{"compound": "W₂Co₂NiLi₂Na₂O₁₁", "space_group": "C2", "method": "r2SCAN+U", "remark": "the magnetic order is undecided", "largest atomic moment [μB]": 2.49, "magnetisation [T]": 0.09, "lead of parallel spins over the best other order [meV per magnetic atom]": -54}
{"compound": "Fe₂HfLa", "space_group": "P2₁/m", "method": "r²SCAN", "remark": "the magnetic order is undecided", "largest atomic moment [μB]": 2.58, "magnetisation [T]": 0.00, "size of the spin polarisation at Fermi level [%]": 0.00, "lead of parallel spins over the best other order [meV per magnetic atom]": -3}
{"compound": "Rh₃Fe₂Si", "space_group": "R3̄m", "method": "r²SCAN", "largest atomic moment [μB]": 3.24, "magnetisation [T]": 0.00, "size of the spin polarisation at Fermi level [%]": 0.00, "lead of parallel spins over the best other order [meV per magnetic atom]": -5}
{"compound": "V₂TiO₆", "space_group": "Pmn2₁", "method": "r2SCAN+U", "remark": "the magnetic order is undecided", "largest atomic moment [μB]": 0.83, "magnetisation [T]": 0.26, "lead of parallel spins over the best other order [meV per magnetic atom]": 0.0}
{"compound": "Ga₂Ni₂O₅", "space_group": "C2/m", "method": "r2SCAN+U", "largest atomic moment [μB]": 1.66, "magnetisation [T]": 0.00, "lead of parallel spins over the best other order [meV per magnetic atom]": -73}
{"compound": "Re₂Nb₂Ba₃K₂O₁₃", "space_group": "I4/mmm", "method": "r²SCAN", "largest atomic moment [μB]": 0.99, "magnetisation [T]": 0.00, "size of the spin polarisation at Fermi level [%]": 0.00, "lead of parallel spins over the best other order [meV per magnetic atom]": -258}
{"compound": "Li5Fe4Co2As6", "space_group": "P4mm", "method": "r²SCAN", "largest atomic moment [μB]": 2.78, "magnetisation [T]": 0.00, "size of the spin polarisation at Fermi level [%]": 0.00, "lead of parallel spins over the best other order [meV per magnetic atom]": -61}
{"compound": "AgLi₂O₂", "space_group": "Immm", "method": "r²SCAN", "largest atomic moment [μB]": 0.41, "magnetisation [T]": 0.00, "lead of parallel spins over the best other order [meV per magnetic atom]": -12}